Simulation summary

[harmonic transition-state theory on r2SCAN+rVV10//rev-vdW-DF2] HCOOH* + O* → HCOO* + OH* over Mo(110) at an O precoverage of 6.2 per nm², 1.12 nm² cell (remark: the same calculation in rev-vdW-DF2 missed its lab check on clean surfaces' barriers; the layer rearranges into a higher form than its reference, and a lower one may exist): log10 of the forward rate constant in s⁻¹ at 200 °C, per site at unit coverages = 12.4, log10 of the forward rate constant in s⁻¹ at 300 °C, per site at unit coverages = 12.5, log10 of the forward rate constant in s⁻¹ at 400 °C, per site at unit coverages = 12.6, 300 °C reverse rate constant per site at unit coverages, log10(k/s⁻¹) = 8.2
[harmonic transition-state theory on optB88-vdW//rev-vdW-DF2] CH₂CHCCH* dissociation to CH₂CHCC* + H* at the (101̄5) surface of ruthenium (remark: the same calculation in rev-vdW-DF2 missed its lab check on barriers): decadic logarithm of the forward rate coefficient in s⁻¹ at 200 °C = 11.0, decadic logarithm of the forward rate coefficient in s⁻¹ at 300 °C = 11.4, decadic logarithm of the forward rate coefficient in s⁻¹ at 400 °C = 11.7, 300 °C reverse rate constant per site at unit coverages, log10(k/s⁻¹) = 6.7, log10 of the reaction probability per gas-surface collision at 300 °C = 0.0